Simulation summary

Hartree-Fock gives Ca3MgC6 in Pm (remark: doubtful: the cell and its end members may not have kept one structure) an energy of mixing from Mg2C3 and Ca2C3 in the Pnnm structure of 32.3 meV/atom.